formula & system & functional & remark & log10 of the equilibrium fractional coverage by the intact molecule at 250 °C, ignoring reactions \\
\hline
amorphous SiO2 with 4.1 OH per nm² & methoxo(methyl)bis(methylcyclopentadienyl)hafnium adsorbed on a full inhibitor layer of acetic acid (bound by AcOH + OH* → C2H3O2* + H2O; 3.4 per nm²), less one molecule per cell,, 1.45 nm² cell, gas at 10 Pa & transition-state theory on rev-vdW-DF2//r2SCAN+rVV10 & not checked against measurements; one patch of a glass that a learned potential made; the slab has a lower form; with estimated vibrations & -6.4 \\